Task: estimate the r2SCAN result for the normal spinel zinc ferrite (310) surface (remark: may be polar).
Answer: surface energy per unit area 1.3 J/m^2

Q: What does r2SCAN give for NiRhSn4 (space group I422, No. 97)?
A: The volume per atom is 19 Å3/atom.